First-principles data

r2SCAN+rVV10 predicts that an adsorbed tungsten cluster of 5 atoms on graphene (lowest flat-lying form) (remark: the flat form isn't level) has a minimum W–W distance within the cluster of 2.23 Å, a nearest-neighbor distance to a surface C atom of 2.23 Å, a Bader net charge on the supported cluster (positive = electron-deficient) of 1.95 e, a net spin magnetisation of the cluster by Hirshfeld partitioning of 1.2 μ_B and a cluster adhesion energy referenced to the unrelaxed gas-phase cluster in its supported shape (positive means bound) of 2.96 eV.

r2SCAN+rVV10 gives a 5-atom W cluster on bare rutile TiO2(110) (lowest heaped or upright form) (remark: the program warned about an electronic state; depends on the slab's thickness) a minimum W–W distance within the cluster of 2.49 Å, a nearest-neighbor distance to a surface O atom of 2.04 Å, a Bader net charge on the supported cluster (positive = electron-deficient) of 2.95 e, a net spin magnetisation of the cluster by Hirshfeld partitioning of 0.2 μ_B and a cluster adhesion energy referenced to the unrelaxed gas-phase cluster in its supported shape (positive means bound) of 11.86 eV.